Calculated properties

* trigonal C1 Ge1 Pb4 (space group P3m1): vdW-DF-cx volume 27.4 Å³ per atom
* Ga1 In1 S1 Se1, ultrathin sheet: HSEsol computed smallest direct gap 2.927 eV
* tetragonal Hf1 Te8 W1 (space group P422): PBE density of states within about 0.2 eV of the Fermi level 0.305 states/eV per atom
* monoclinic Li2 Nb1 O6 Ta1 (space group C2), biaxial ε∥ = -3%, (001) plane: PBE mean electron mass 1.34 electron masses